Calculated properties

[harmonic transition-state theory on r²SCAN+rVV10//rev-vdW-DF2] C6* chain cleavage to CCCC* and C2* over Al/Co-terminated CoAl(110), chain-C6: a chain of bare carbon atoms (remark: the same calculation in rev-vdW-DF2 missed its lab check on barriers; the barrier may be too low, as DFT didn't follow the whole path; the slab's lower magnetic state isn't used): log10 kf(200 °C) in s⁻¹ = -0.9, log10 kf(300 °C) in s⁻¹ = 1.2, log10 kf(400 °C) in s⁻¹ = 2.7
[scalar-relativistic ωB97M-V] F–Ru pair (neutral atoms, isolated), b = 0 trajectory on the lowest electronic state found, as a function of relative translational energy (remark: not checked against measurements): closest-approach distance at 1 eV = 1.417 Å, closest-approach distance at 3 eV = 1.366 Å, closest-approach distance at 10 eV = 1.251 Å, closest-approach distance at 30 eV = 1.083 Å, closest-approach distance at 100 eV = 0.854 Å, closest-approach distance at 300 eV = 0.658 Å
[rev-vdW-DF2] one P atom filling a monovacancy 4.7 Å beneath the Al(111) surface: height of the phosphorus atom over the uppermost atoms of the pristine surface = -4.29 Å, off-center displacement of P = 0.41 Å, P–Al NN distance = 2.53 Å, Bader charge on P = -1.78 e, Δr_max (host atoms) = 0.08 Å
[r²SCAN+rVV10//rev-vdW-DF2] RuCl(CO)(ads) → RuCl(ads) + CO(ads) on RuAl(100) (Al termination, C precoverage 5.6 nm⁻²), 1.07 nm² of surface per periodic cell (remark: the same calculation in rev-vdW-DF2 missed its lab check on clean surfaces' barriers; the surface itself rearranges; the layer rearranges into a higher form than its reference, and a lower one may exist; the barrier may be too high, as the path starts above the reactants' lowest state; the barrier may be too low, as DFT didn't follow the whole path): activation energy (Ea) relative to the adsorbed reactant state = 1.66 eV, reverse activation energy relative to the separately adsorbed products = 1.50 eV
[harmonic transition-state theory on r²SCAN+rVV10//rev-vdW-DF2] the reaction CH3CH(CH3)NCHCH3* → CH3CH(CH3)NCCH3* + H* on Al-terminated θ-CuAl2(001) (remark: the same calculation in rev-vdW-DF2 missed its lab check on barriers): log10 kf(200 °C) in s⁻¹ = 2.5, log10 kf(300 °C) in s⁻¹ = 4.5, log10 kf(400 °C) in s⁻¹ = 5.9, log10 of the reverse rate constant in s⁻¹ at 300 °C, per site at unit coverages = 11.2, log10 of the reactive sticking probability at 300 °C = 0.0
[RPBE//rev-vdW-DF2] AlHCl/Cu(111) (remark: the same calculation in rev-vdW-DF2 missed its lab check): ΔE_form with Al(s) and HCl(g) as reference states = -1.25 eV
[PBEsol ΔSCF on r²SCAN geometries] bixbyite In2O3 (Ia-3), substitutional mercury on the indium site, charge -1, on the In site with 6 O at 2.13 to 2.23 Å, atom: In with 6 O at 2.12 to 2.21 Å, 3.4 Å from the defect (remark: such values missed their lab check, which had only other elements): In 3d BE shift referenced to the same crystallographic site in the pristine host = -0.42 eV, In 3d core-level binding energy shift relative to the average over In sites in the perfect crystal = -0.45 eV
[RPBE-D3//r²SCAN+rVV10] aniline adsorbed on hydroxylated monoclinic HfO2(-111), with 2.3 terminal OH, 2.3 bridging OH and 2.3 H2O per nm², coverage 0.76 per nm², intact (remark: not checked against measurements): adsorbate binding energy Eb (more negative = stronger binding) = -1.15 eV
[r²SCAN-D4//ωB97X-D3(BJ)] homogeneous gas reaction in which WF6 and Al(C2H5)3 swap ligands to yield W(C2H5)F5 and Al(C2H5)2F (remark: not checked against measurements): enthalpy of the singlet transition state relative to the separated reactants at 298 K = 4.8 kJ/mol
[LAK] Sc3RuC4 (C2/m), r2SCAN structure, axes b < c < a: resistivity-mean free path product ρλ in the constant-λ approximation (from the orientationally averaged conductivity) = 28.2 ×10⁻¹⁶ Ω m²
[r²SCAN+rVV10] C2H6 on H-covered Ru(0001) (θ_H = 1 ML, fcc hollows), intact molecule, surface coverage 0.99 nm^-2 (remark: not checked against measurements): adsorbate binding energy Eb (more negative = stronger binding) = -0.23 eV
[HSE06 ΔSCF on r²SCAN+rVV10 geometries] pristine anatase TiO2(101), O atom (bonded to C, and to Ti of the surface) of intact adsorbed HCOOH, at a coverage of 0.86/nm² (remark: not checked against measurements): O 1s core-level shift with respect to C-bound O in gaseous HCOOH = -0.55 eV
[B2GP-PLYP-D3(BJ)//ωB97X-D3(BJ)] gas-phase dissociative ionization e⁻ + RuMe → Ru + CH3⁺ + 2 e⁻ (remark: not checked against measurements; an atom's spin-orbit lowering may be too small): reaction threshold energy from thermochemistry at 0 K = 11.99 eV
[r²SCAN+rVV10] SiCl4 adsorbed on hydroxylated monoclinic ZrO2(001), with 7.5 bridging OH per nm², coverage 0.93 per nm², intact: surface distortion energy = 1.52 eV, energy cost of distorting the adsorbate from its free geometry to its adsorbed geometry = 3.10 eV, adsorbate-surface interaction energy relative to the deformed fragments = -6.27 eV, nonlocal dispersion contribution to the adsorption energy = -0.56 eV, ΔZPE of adsorption = 0.03 eV, harmonic wavenumber of the highest-frequency adsorbate mode = 888 cm^-1
[a collision-limit estimate on r²SCAN-D4//PBE0-D3(BJ)] the gas-phase reaction Sn(NMe2)(OH)3 → Sn(OH)3 + NMe2 (remark: not checked against measurements): log10 of the upper limit to the high-pressure-limit rate constant (s⁻¹) at 200 °C = -3.9, log10 of the upper limit to the high-pressure-limit rate constant (s⁻¹) at 300 °C = 0.2, log10 of the upper limit to the high-pressure-limit rate constant (s⁻¹) at 400 °C = 3.0
[ωB97X-D3(BJ)] gas-phase MoF5 + AlH3 ligand-exchange product complex before dissociation into MoHF4 and AlH2F, total electron spin 1/2: Mayer bond order for the additional inter-reactant F-Al bond = 0.73, Hirshfeld fragment charge (first reactant) = -0.30 e, total spin population on the atoms of the first reactant = 0.99
[ωB97M-V//ωB97X-D3(BJ)] WO2F2⁺ → O⁺ + WOF2 in the gas phase (remark: not checked against measurements): dissociation energy (T = 0 K) = 8.74 eV
[ωB97M-V//ωB97X-D3(BJ)] gaseous Pd(O2CH)2, name: bis(formato)palladium (remark: not checked against measurements): ionisation energy (vertical) = 10.26 eV, adiabatic ionization energy (AIE) = 10.16 eV, electron affinity (vertical) = 1.30 eV, adiabatic electron affinity Eea = 2.60 eV
[DFT-LDA] rock salt-type GaN:Li,Nb (12.5% Li, 12.5% Nb, relative to all cations), cell and ions relaxed to zero stress, single Ga36Li6Nb6N48 SQS cell (remark: the same calculation in r2SCAN+rVV10 missed its lab check): energy relative to the wurtzite phase = 361.1 meV per formula unit
[transition-state theory on r²SCAN+rVV10] amorphous Al2O3 with 7.2 OH per nm², reaction O-H* + Hf(OiPr)4 → O-Hf(OiPr)3* + iPrOH (Hf(OiPr)4 = tetraisopropoxohafnium), 2.22 nm² cell, gas at 10 Pa (remark: this method missed its lab check on sticking probabilities; a higher saddle may lie on the way; an upper limit; no saddle was found; one patch of a glass that a learned potential made; the slab has a lower form): log10 of the probability of reaction per gas-surface collision at 250 °C = 0.0
[HSE06 on r²SCAN geometries] amorphous In-Ga-Zn oxide (In:Ga:Zn = 5:1:3), In atom (bonded to 6 O at 2.10 to 2.44 Å), defect-free, quenched sample 2 (remark: such values missed their lab check, which had only other elements; a learned potential made the glass): ¹¹⁵In nuclear quadrupole coupling constant (C_Q) = 116 MHz
[r²SCAN] TaP (I41md), free-standing 1.24 nm diameter [110] nanowire, 36 atoms per repeat, as Ta18P18, 300 K, current along the wire (remark: not checked against measurements; partly reconstructed from the ideal cut; the k-mesh may miscount a channel): ballistic conductance at E − EF = -0.2 eV = 5.04 G₀, ballistic conductance at E − EF = -0.1 eV = 4.53 G₀, ballistic conductance at E − EF = +0.1 eV = 3.85 G₀, ballistic conductance at E − EF = +0.2 eV = 3.60 G₀
[LAK on r²SCAN geometries] low-density amorphous InGaZnO4 (5.24 g/cm³), Ga atom (bonded to 4 O; 2.94 Å from the defect) at interstitial H (charge -1; as H on metal; nearest metals In at 1.8 Å, Zn at 2.7 Å, Zn at 2.7 Å, Ga at 2.9 Å and Ga at 3.3 Å) (remark: such values missed their lab check; a learned potential made the glass; usually not the lowest form at this charge): ⁷¹Ga quadrupolar coupling constant C_Q = 19.5 MHz
[ωB97M-V//ωB97X-D3(BJ)] the gas-phase dissociative ionization e⁻ + Cu(OH)2 → Cu(OH) + OH⁺ + 2 e⁻ (remark: not checked against measurements; the double hybrid and the other functionals disagree): reaction threshold energy from thermochemistry at 0 K = 15.92 eV